Simulation summary

formula; symmetry; case; theory; remark; result; observed
Mg4S5O3; R3, No. 146; -; HSE03; -; theoretical bandgap 3.0 eV; -
In6NPSb4; Pmm2, No. 25; -; HSE06; -; formation energy per atom -0.1 eV atom⁻¹; -
Mg2CuInS4; I-42m, No. 121; -; PET-MAD-S 1.6 (machine-learned potential); without LO-TO splitting; highest phonon wavenumber at q = 0 (without LO–TO splitting) 357 cm^-1; -
Mo2Ru3; I4/mmm, No. 139; -; r2SCAN; -; out-of-plane (c-axis) ρλ product 11.14 10⁻¹⁶ Ω m²; -
Mo4WRu3; P4/mmm; on the lattice of Ti4WRu3; HSE06; -; theoretical bandgap 0.0 eV; -
VRu2Zn; P4/mmm, No. 123; -1.5% uniaxial strain along [110]; r2SCAN; -; "density of states N(E) averaged over approximately EF ± 0.2 eV 0.630 states/eV per atom; mean carrier speed at the Fermi energy 3.772 10⁵ m/s; strain-induced change in total energy 2.785 meV atom⁻¹; uniaxial tensile stress (negative in compression) -4.445 GPa"; -
FrScS2; P63/mmc, No. 194; -; HSE06; -; "theoretical Eg^dir 3.060 eV; harmonic mean of the directional hole effective masses 0.592 mₑ; polycrystalline shear modulus in the Voigt-Reuss-Hill approximation 29.75 GPa; isotropic Young's modulus in the Voigt–Reuss–Hill (VRH) scheme 74.32 GPa; C11 89.78 GPa; C12 30.07 GPa"; -
RbCsS; P4/nmm, No. 129; -; r2SCAN; -; V/N 40 Å³/atom; -
Mg2Cd2HgTe5; R3m, No. 160; -; PET-MAD-S 1.6 (machine-learned potential); -; V/N 35 Å³/atom; -
Mg3YAu4; P4/mmm, No. 123; -; PBEsol; -; B0 92 GPa; -
SnGe6C; P3m1, No. 156; +2.25% uniaxial strain along [0001], other dimensions held; r2SCAN; -; softest optical mode frequency at q = 0 (negative if unstable) 46.61 cm^-1; -
PbZn3O4; P-4m2, No. 115; -; revTPSS; -; V/N 14 Å³/atom; -
Al3Cu2; I4/mmm, No. 139; at 4 GPa; r2SCAN; -; V/N 13 Å³/atom; -
ScIn4N5; I-4m2, No. 119; -; PET-MAD-S 1.6 (machine-learned potential); -; V/N 15 Å³/atom; -
1T-platinum disulfide; P-3m1, No. 164; -; GW (G0W0@HSE06); -; theoretical bandgap 1.5 eV; band gap = 0.95 eV (layer-type structure)
Ta3NbCo4Si4; P-43m, No. 215; -; M06-SX; -; V/N 14 Å³/atom; -